Relaxed structures from a DFT study of the aqueous cleavage of the Si-O bond of Si(CH3)(OH)2-OSiH3 (a cluster model of a low-k organosilicate) by HF2⁻; 4 further explicit waters

They can include metastable forms and fragments. Learned potentials proposed many of the starting structures.

The reactants' complex (1 C, 2 F, 17 H, 7 O and 2 Si atoms, charge -1, singlet), relaxed in B3LYP-D4 in a continuum of water:
29
pbc="F F F"
C 2.446 0.787 -1.479
Si 0.689 0.805 -0.929
O 0.062 -0.703 -1.133
O 0.505 1.292 0.637
O -0.175 1.893 -1.799
Si -1.637 2.335 -2.405
F -1.525 -2.842 2.107
F 0.76 -2.693 2.325
O 1.635 -2.87 -0.255
O -2.16 1.342 1.401
O -2.26 -1.124 0.123
O 1.617 -0.199 2.541
H 2.881 1.797 -1.42
H 3.042 0.116 -0.841
H 2.527 0.435 -2.52
H -0.817 -0.9 -0.695
H 0.939 0.736 1.347
H -2.433 1.133 -2.755
H -2.38 3.135 -1.4
H -1.41 3.155 -3.617
H -0.462 -2.776 2.218
H 1.113 -2.133 -0.637
H 1.369 -2.868 0.69
H -2.604 2.097 0.986
H -1.207 1.447 1.173
H -2.36 -0.257 0.581
H -2.047 -1.761 0.84
H 2.581 -0.238 2.443
H 1.312 -1.14 2.474

The products' complex (1 C, 2 F, 17 H, 7 O and 2 Si atoms, charge -1, singlet), relaxed in B3LYP-D4 in a continuum of water:
29
pbc="F F F"
C -0.594 3.086 -0.095
Si -1.391 1.537 -0.68
O -1.889 0.542 0.524
O -0.427 0.796 -1.759
O 0.08 -0.401 2.052
Si 1.359 0.379 2.748
F -2.793 1.901 -1.421
F -0.822 -1.535 -2.533
O -2.244 -2.199 -0.426
O 2.298 0.478 -1.331
O 0.187 -2.708 0.843
O 1.519 -2.237 -1.519
H -1.265 3.642 0.579
H 0.331 2.852 0.456
H -0.331 3.737 -0.944
H -1.184 0.225 1.153
H -0.619 -0.155 -2.095
H 1.98 -0.455 3.808
H 2.401 0.712 1.741
H 0.826 1.63 3.333
H 0.656 -2.035 -1.966
H -1.759 -2.015 -1.275
H -2.336 -1.311 -0.03
H 1.346 0.698 -1.452
H 2.499 0.735 -0.418
H 0.197 -1.31 1.616
H -0.724 -2.658 0.463
H 0.765 -2.583 0.048
H 1.931 -1.351 -1.418

An intermediate (1 C, 2 F, 17 H, 7 O and 2 Si atoms, charge -1, singlet), relaxed in B3LYP-D4 in a continuum of water:
29
pbc="F F F"
C -1.032 1.434 2.558
Si -0.497 0.543 0.996
O -0.794 1.258 -0.53
O 0.459 -0.844 1.086
O -1.913 -0.462 0.804
Si -3.354 -0.296 0.079
F 1.99 0.204 -3.098
F 1.047 1.541 1.015
O 3.054 1.199 -0.741
O 0.071 -2.607 -0.922
O 3.277 -0.861 1.067
O -0.224 -0.472 -2.536
H -0.272 1.314 3.347
H -1.117 2.516 2.364
H -1.996 1.076 2.946
H -0.177 1.979 -0.728
H 1.431 -0.728 1.148
H -3.958 1.047 0.309
H -4.291 -1.313 0.63
H -3.285 -0.508 -1.394
H 2.682 0.866 -1.584
H 2.274 1.416 -0.181
H 3.348 -0.198 0.338
H -0.745 -3.108 -0.773
H 0.173 -2.029 -0.118
H 3.514 -1.709 0.662
H -0.154 -1.333 -2.037
H -0.522 0.181 -1.847
H 1.008 -0.105 -2.859

An intermediate (1 C, 2 F, 17 H, 7 O and 2 Si atoms, charge -1, singlet), relaxed in B3LYP-D4 in a continuum of water:
29
pbc="F F F"
C 0.367 1.074 2.629
Si 0.638 1.359 0.81
O -0.35 2.386 -0.082
O 1.664 0.321 -0.032
O -0.769 0.067 0.416
Si -2.373 0.452 0.098
F 1.858 2.554 0.97
F -0.505 -2.259 0.906
O 2.156 -2.271 1.098
O -0.212 1.76 -2.919
O 0.837 -0.793 -2.451
O -0.859 -2.864 -1.642
H -0.652 1.383 2.912
H 0.453 0.001 2.862
H 1.084 1.628 3.252
H -0.07 3.313 -0.077
H 2.55 0.695 -0.157
H -2.555 0.926 -1.287
H -3.119 -0.815 0.282
H -2.866 1.454 1.067
H -0.608 -0.973 0.666
H 1.183 -2.424 1.093
H 2.202 -1.368 0.73
H -0.319 2.035 -1.987
H 0.098 0.828 -2.846
H 1.154 -0.469 -1.58
H 0.224 -1.531 -2.228
H -0.477 -3.733 -1.836
H -0.733 -2.737 -0.667
